| Crystal | Space group | Case | Method | Result |
|---|---|---|---|---|
| Al1 Ge1 S3 | #148 | - | r²SCAN+rVV10 | volume per atom 19.8 Å3/atom |
| Ba1 C4 La3 Si8 W8 | #123 | - | r2SCAN | net magnetization 0.00 μB/atom |
| S1 Si1 Te1 | #14 | - | r²SCAN+D4 | E_form -0.39 eV/atom |
| Al1 Ir2 Sc1 | #225 | (3 3 1) surface plane | r2SCAN | WF 3.95 eV |
| Mn2WAl | Fm-3m | - | r2SCAN | incompressibility 150 GPa |
| Mg2 S4 Th1 | #62 | - | HSE06 | calculated minimum direct energy gap 1.84 eV; calculated energy gap including spin-orbit interaction 1.83 eV |
| Zn2SnSiN4 | Pmn21 | - | r2SCAN | incompressibility 181 GPa |
| La1 Ni1 Si2 | #63 | (1 3 1) surface plane, spin-restricted | r2SCAN | WF 3.47 eV |
| Ca1 Cu5 O12 V2 | #201 | - | r2SCAN | E_form -1.58 eV/atom |
| Hf1 O4 Th1 | #88 | (1 1 4) surface plane | r2SCAN | surface energy 1.29 J m-2 |
| hollandite BaTi6O12 | #87 | (3 1 0) surface plane | r²SCAN+U | surface energy 0.88 J m-2 |
| niobium tetrafluoride (NbF4) | #139 | - | r²SCAN+rVV10 | maximum local magnetic moment 0.41 μ_B; saturation magnetic polarisation J_s 0.00 T; FM stabilisation energy against the most favourable competing order -96 meV per magnetic atom |
| Sr6In2NF | I4/mmm | - | r2SCAN | volume per atom 29.6 Å3/atom |
| ordered Hg0.25Cd0.75Te | #215 | - | r²SCAN+rVV10 | elongation of the equilibrium morphology 1; flatness of the equilibrium crystal shape 1; ⟨γ⟩_Wulff 0.34 J m-2; E_form (5 nm NP) -0.330 eV/atom; Wulff shape sphericity Ψ 0.94 |
| actinium oxide (Ac2O3) | #164 | (0001) surface plane | r2SCAN | surface energy 0.82 J m-2 |
| Li13 Mg1 N14 Sc1 Zr6 | #143 | - | r2SCAN | volume per atom 10.2 Å3/atom |